Simulation summary

| Compound | System | Theory | Remark | Hf 4f binding energy relative to gas-phase HfF$_4$ (solid referenced to the Fermi level, gas to the vacuum level) [eV] |
|---|---|---|---|---|
| monoclinic HfO2(010) between TiN(001) electrodes | Hf atom (bonded to 5 O at 1.99 to 2.21 Å and 1 N at 2.17 Å; bonded to the added O; 2.2 Å into the monoclinic HfO2(010) from the electrode's outer plane) at interstitial O (2.1 Å into the monoclinic HfO2(010) from the electrode's outer plane) in a stack | PBEsol ΔSCF on r2SCAN geometries | atoms' shifts narrowly missed their lab check; one small model of the interface; the stack has a lower, rebuilt form; includes a wider rearrangement of the stack; atoms move off their sites; a final state screened by an electron from the metal, up to 1 eV under the poorly screened one; the oxide's binding energies are probably too high | -8.84 |
| amorphous HfO2 between W(110) electrodes | Hf atom (bonded to 4 O at 1.99 to 2.44 Å and 3 W at 2.92 to 3.69 Å; 2.7 Å into the amorphous HfO2 from the electrode's outer plane) in a stack | LAK ΔSCF on r2SCAN geometries | atoms' shifts narrowly missed their lab check; one small model of the interface; the stack has a lower, rebuilt form; a final state screened by an electron from the metal, up to 1 eV under the poorly screened one; the oxide's binding energies are probably too high | -9.16 |